{"compound": "LiPtAl₂", "space_group": "Fm3̄m, cubic", "method": "optB88-vdW", "average DOS within approximately ±0.4 eV of the Fermi level [states/eV per atom]": 0.212}
{"compound": "CuAl₆", "space_group": "C2/m, monoclinic", "system": "neutral Bᵢ, periodic cell with 35 atoms", "method": "DFT-PBE", "average DOS within approximately ±0.4 eV of the Fermi level [states/eV per atom]": 0.370}
{"compound": "CrMoN₂", "space_group": "P3m1, trigonal", "system": "neutral V_N (site 4 of 4), periodic cell with 32 atoms", "method": "DFT-PBEsol", "average DOS within approximately ±0.4 eV of the Fermi level [states/eV per atom]": 0.542}
{"compound": "Nb₃CN₂", "space_group": "P6̄m2, hexagonal", "system": "Sb_Nb (next to 6 N), site fraction 1/12", "method": "DFT-PBEsol", "average DOS within approximately ±0.4 eV of the Fermi level [states/eV per atom]": 0.386}
{"compound": "TiPt3SSe7", "space_group": "Pm", "system": "Br substituting for Se (site 6 of 7), 14.3% Br", "method": "DFT-PBE", "average DOS within approximately ±0.4 eV of the Fermi level [states/eV per atom]": 0.349}
{"compound": "Al₃S₄", "space_group": "I4₁/amd, tetragonal", "system": "Pb_Al (6-fold site), site fraction 1/12", "method": "DFT-r2SCAN", "average DOS within approximately ±0.4 eV of the Fermi level [states/eV per atom]": 0.205}
{"compound": "VWN₂", "space_group": "Pmm2, orthorhombic", "system": "Mo_W, site fraction 1/8", "method": "DFT-PBE", "average DOS within approximately ±0.4 eV of the Fermi level [states/eV per atom]": 0.445}
{"compound": "SnCdSeTe", "space_group": "R3m, rhombohedral", "system": "Sb_Sn, site fraction 1/7", "method": "r2SCAN+SOC", "average DOS within approximately ±0.4 eV of the Fermi level [states/eV per atom]": 0.165}
{"compound": "Nb7MoN8", "space_group": "Pmm2", "system": "neutral Nb vacancy (site 2 of 5), 32-atom cell", "method": "rev-vdW-DF2", "average DOS within approximately ±0.4 eV of the Fermi level [states/eV per atom]": 0.292}
{"compound": "molybdenum", "method": "revPBE", "average DOS within approximately ±0.4 eV of the Fermi level [states/eV per atom]": 0.662}
{"compound": "yttrium diboride", "space_group": "Cmmm, orthorhombic", "method": "revPBE", "average DOS within approximately ±0.4 eV of the Fermi level [states/eV per atom]": 0.335}
{"compound": "Hf₂TaNbN₄", "space_group": "Pmm2, orthorhombic", "method": "DFT (LDA)", "average DOS within approximately ±0.4 eV of the Fermi level [states/eV per atom]": 0.316}